* Au$_2$Ga$_2$Sb (P6$_3$/mmc), (0001) face, t$_{film}$ = 6.4 Å: r2SCAN+SOC WF 4.34 eV
* Ti$_2$WNi (P4/mmm), (110) face, t$_{film}$ = 8.8 Å: r2SCAN+rVV10 WF 4.54 eV
* Ni$_2$CuAl (I-4m2), (100) face, t$_{film}$ = 7.1 Å: DFT-r2SCAN WF 4.65 eV
* IrCu$_3$ (R-3m), (11-20) face, t$_{film}$ = 6.5 Å: DFT-HSE06 WF 4.44 eV